Compound; Symmetry; Case; Method; Remark; Result
BN; F-43m; Ga on B's site, neutral; PBEsol (partly with r2SCAN force constants) + T-matrix and Boltzmann transport; the same calculation in r2SCAN missed its lab check; "lattice contribution to the thermal conductivity at 300 K with 1 × 10¹⁷ defects per cm³ 864 W/m·K; lattice thermal conductivity (LTC) with 1 × 10^18 defects/cm^3 at T = 300 K 829 W/m·K; lattice thermal conductivity at 300 K for a defect concentration of 1 × 10¹⁹ cm⁻³ 682 W/m·K; κ_ph (T = 300 K, N_def = 1 × 10²⁰ cm⁻³) 361 W/m·K; κ_ph (T = 300 K, n_def = 1 × 10²¹ cm⁻³) 111 W/m·K"
ZnInGaO₄; R3m, no. 160; S_O defect, ordered configuration, O site (1 Ga, 3 Zn neighbors), charge state q = 0, n_def = 1 × 10²⁰ cm⁻³, direction-averaged; r2SCAN + T-matrix and Boltzmann transport; "this method missed its lab check; the real, disordered material conducts heat much less well"; "LTC at 300 K with the defect modelled solely by its mass difference ΔM 24.6 W/m·K; lattice thermal conductivity κ_L at 300 K including only the force-constant perturbation of the defect 22.1 W/m·K"
4H-SiC; -; Na_C defect, polytype 4H, h site, charge q = +3, relaxed off-site into a configuration resembling Na_i–V_C, free-carrier scattering omitted, defect density 1e20/cm³, directional average; HSE06 (partly with r2SCAN force constants) + T-matrix and Boltzmann transport; "the same calculation in r2SCAN missed its lab check on dopants that give free carriers; the defect's scattering is probably a little low; from a small supercell, whose images affect the defect strongly"; "lattice thermal conductivity κ_L at 300 K for a boundary mean free path of 20 nm 23.0 W/m·K; lattice thermal conductivity κ_L at 300 K for a boundary mean free path of 100 nm 45.1 W/m·K; lattice thermal conductivity κ_L at 300 K for a boundary mean free path of 1000 nm 69.7 W/m·K"
wurtzite InN; -; F_N defect, q = +2, n_def = 1 × 10²⁰ cm⁻³, no scattering by free carriers; PBEsol (partly with r2SCAN force constants) + T-matrix and Boltzmann transport; "the same calculation in r2SCAN missed its lab check on dopants that give free carriers; the defect's scattering is probably a little low; the host's gap nearly or wholly closes in this functional"; "lattice thermal conductivity perpendicular to the c axis at 300 K 52.0 W/m·K; c-axis lattice thermal conductivity κ_L at 300 K 52.9 W/m·K"
diamond cubic Si; Fd3̄m, no. 227; Mg_Si defect, q = -2, n_def = 1 × 10²⁰ cm⁻³, no scattering by free carriers; r2SCAN + T-matrix and Boltzmann transport; this method missed its lab check on dopants that give free carriers; "LTC at 300 K with the defect modelled solely by its mass difference ΔM 163 W/m·K; lattice thermal conductivity κ_L at 300 K including only the force-constant perturbation of the defect 88.3 W/m·K"
wurtzite AlN; -; Y_Al defect, neutral point defects, number density 1·10²⁰ cm⁻³; PBEsol (partly with r2SCAN force constants) + T-matrix and Boltzmann transport; the same calculation in r2SCAN missed its lab check; "lattice thermal conductivity perpendicular to the c axis at 300 K 123 W/m·K; c-axis lattice thermal conductivity κ_L at 300 K 122 W/m·K"
α-Al₂O₃; -; Ta_Al defect, q = +2, n_def = 1 × 10²⁰ cm⁻³, no scattering by free carriers; HSE06 (partly with r2SCAN force constants) + T-matrix and Boltzmann transport; "the same calculation in r2SCAN missed its lab check on dopants that give free carriers; the defect's scattering is probably a little low; may not be converged in the phonon mesh"; "lattice thermal conductivity perpendicular to the c axis at 300 K 24.0 W/m·K; c-axis lattice thermal conductivity κ_L at 300 K 24.9 W/m·K"
zinc-blende InAs; F-43m; O on As's site, charge +1, no free-carrier scattering, 1e20 defects/cm³; HSE06 (partly with r2SCAN force constants) + T-matrix and Boltzmann transport; the same calculation in r2SCAN missed its lab check on dopants that give free carriers; LTC at 300 K with the defect modelled solely by its mass difference ΔM 24.5 W/m·K
C; Fd-3m; interstitial B, charge -1, no free-carrier scattering, 1e20 defects/cm³; HSE06 (partly with r2SCAN force constants) + T-matrix and Boltzmann transport; "the same calculation in r2SCAN missed its lab check on dopants that give free carriers; from a small supercell, whose images affect the defect strongly"; "lattice thermal conductivity κ_L at 300 K for a boundary mean free path of 20 nm 63.8 W/m·K; lattice thermal conductivity κ_L at 300 K for a boundary mean free path of 100 nm 175 W/m·K; lattice thermal conductivity κ_L at 300 K for a boundary mean free path of 1000 nm 387 W/m·K"
diamond-cubic Ge; -; S_Ge defect, charge state +1, 1 unpaired electron, free-carrier scattering neglected, defect concentration 1 × 10²⁰ cm⁻³; HSE06 (partly with r2SCAN force constants) + T-matrix and Boltzmann transport; "the same calculation in r2SCAN missed its lab check on dopants that give free carriers; leaves out scattering by the defect's spin or reorientation; from a small supercell, whose images affect the defect strongly"; "lattice thermal conductivity κ_L at 300 K for a boundary mean free path of 20 nm 6.82 W/m·K; lattice thermal conductivity κ_L at 300 K for a boundary mean free path of 100 nm 12.3 W/m·K; lattice thermal conductivity κ_L at 300 K for a boundary mean free path of 1000 nm 18.6 W/m·K"
wurtzite GaN; -; Sc_Ga defect, isotropic average, with 1e20 neutral defects per cm³; r2SCAN + T-matrix and Boltzmann transport; this method missed its lab check; "LTC at 300 K with the defect modelled solely by its mass difference ΔM 199 W/m·K; lattice thermal conductivity κ_L at 300 K including only the force-constant perturbation of the defect 180 W/m·K"
zinc blende GaAs; -; Sr_Ga defect, defect charge -1, Sr in a relaxed off-site position, scattering by free carriers excluded; PBEsol (partly with r2SCAN force constants) + T-matrix and Boltzmann transport; "the same calculation in r2SCAN missed its lab check on dopants that give free carriers; the defect's scattering is probably a little low; from a small supercell, whose images affect the defect strongly; rough, as an atom is too loosely held to be harmonic"; "lattice contribution to the thermal conductivity at 300 K with 1 × 10¹⁷ defects per cm³ 35.7 W/m·K; lattice thermal conductivity (LTC) with 1 × 10^18 defects/cm^3 at T = 300 K 33.7 W/m·K; lattice thermal conductivity at 300 K for a defect concentration of 1 × 10¹⁹ cm⁻³ 26.0 W/m·K; κ_ph (T = 300 K, N_def = 1 × 10²⁰ cm⁻³) 13.4 W/m·K; κ_ph (T = 300 K, n_def = 1 × 10²¹ cm⁻³) 4.76 W/m·K"
cubic BAs; F4̄3m, no. 216; Fe_B defect, defects of charge +1, ignoring scattering from mobile carriers; PBEsol (partly with r2SCAN force constants) + T-matrix and Boltzmann transport; "the same calculation in r2SCAN missed its lab check on dopants that give free carriers; from a small supercell, whose images affect the defect strongly"; "lattice contribution to the thermal conductivity at 300 K with 1 × 10¹⁷ defects per cm³ 1230 W/m·K; lattice thermal conductivity (LTC) with 1 × 10^18 defects/cm^3 at T = 300 K 1070 W/m·K; lattice thermal conductivity at 300 K for a defect concentration of 1 × 10¹⁹ cm⁻³ 538 W/m·K; κ_ph (T = 300 K, N_def = 1 × 10²⁰ cm⁻³) 162 W/m·K; κ_ph (T = 300 K, n_def = 1 × 10²¹ cm⁻³) 56.2 W/m·K"
corundum-type Ga₂O₃; -; P_Ga defect, defects of charge +2 at 1×10²⁰ cm⁻³, no scattering by free electrons or holes, mean over crystal directions; r2SCAN + T-matrix and Boltzmann transport; this method missed its lab check on dopants that give free carriers; LTC at 300 K with the defect modelled solely by its mass difference ΔM 16.0 W/m·K
zinc blende GeSi; -; Mgᵢ defect, ordered structure, +2 charge state, defect concentration 1×10²⁰ cm⁻³, electron-phonon scattering neglected; PBEsol (partly with r2SCAN force constants) + T-matrix and Boltzmann transport; "the same calculation in r2SCAN missed its lab check on dopants that give free carriers; the real, disordered material conducts heat much less well"; "lattice thermal conductivity κ_L at 300 K for a boundary mean free path of 20 nm 7.60 W/m·K; lattice thermal conductivity κ_L at 300 K for a boundary mean free path of 100 nm 17.0 W/m·K; lattice thermal conductivity κ_L at 300 K for a boundary mean free path of 1000 nm 38.0 W/m·K"
B4 ZnO; -; N_O defect, defects of charge -1 at 1×10²⁰ cm⁻³, no scattering by free electrons or holes, mean over crystal directions; HSE06 (partly with r2SCAN force constants) + T-matrix and Boltzmann transport; the same calculation in r2SCAN missed its lab check on dopants that give free carriers; LTC at 300 K with the defect modelled solely by its mass difference ΔM 54.1 W/m·K
cubic BP; -; Ta_B defect, 1×10²⁰ cm⁻³ defects in the +2 charge state, Ta displaced from the lattice site on relaxation, without phonon–carrier scattering; HSE06 (partly with r2SCAN force constants) + T-matrix and Boltzmann transport; "the same calculation in r2SCAN missed its lab check on dopants that give free carriers; from a small supercell, whose images affect the defect strongly"; "lattice thermal conductivity κ_L at 300 K for a boundary mean free path of 20 nm 24.1 W/m·K; lattice thermal conductivity κ_L at 300 K for a boundary mean free path of 100 nm 46.6 W/m·K; lattice thermal conductivity κ_L at 300 K for a boundary mean free path of 1000 nm 65.9 W/m·K"
zinc blende AlSb; -; Ge_Al defect, q = +1, n_def = 1 × 10²⁰ cm⁻³, no scattering by free carriers; PBEsol (partly with r2SCAN force constants) + T-matrix and Boltzmann transport; the same calculation in r2SCAN missed its lab check on dopants that give free carriers; LTC at 300 K with the defect modelled solely by its mass difference ΔM 34.2 W/m·K
c-In₂O₃; -; Y_In defect, C2 site of the In sublattice, no net charge, 1x10^20 defects per cm^3; r2SCAN + T-matrix and Boltzmann transport; this method missed its lab check; "lattice thermal conductivity κ_L at 300 K for a boundary mean free path of 20 nm 3.78 W/m·K; lattice thermal conductivity κ_L at 300 K for a boundary mean free path of 100 nm 6.35 W/m·K; lattice thermal conductivity κ_L at 300 K for a boundary mean free path of 1000 nm 10.7 W/m·K"
argutite (GeO₂); -; Sn_Ge defect, neutral point defects, number density 1·10²⁰ cm⁻³; r2SCAN + T-matrix and Boltzmann transport; this method missed its lab check; "lattice thermal conductivity perpendicular to the c axis at 300 K 38.5 W/m·K; c-axis lattice thermal conductivity κ_L at 300 K 61.8 W/m·K"
zinc blende InP; -; Se_P defect, q = +1, n_def = 1 × 10²⁰ cm⁻³, no scattering by free carriers; HSE06 (partly with r2SCAN force constants) + T-matrix and Boltzmann transport; the same calculation in r2SCAN missed its lab check on dopants that give free carriers; LTC at 300 K with the defect modelled solely by its mass difference ΔM 52.0 W/m·K
β-Si₃N₄; -; Alᵢ defect, defects of charge +3 at 1×10²⁰ cm⁻³, no scattering by free electrons or holes, mean over crystal directions; HSE06 (partly with r2SCAN force constants) + T-matrix and Boltzmann transport; "the same calculation in r2SCAN missed its lab check on dopants that give free carriers; the defect's scattering is probably a little low; this method makes the pure crystal's conductivity far too high"; "lattice thermal conductivity κ_L at 300 K for a boundary mean free path of 20 nm 20.2 W/m·K; lattice thermal conductivity κ_L at 300 K for a boundary mean free path of 100 nm 42.7 W/m·K; lattice thermal conductivity κ_L at 300 K for a boundary mean free path of 1000 nm 76.1 W/m·K"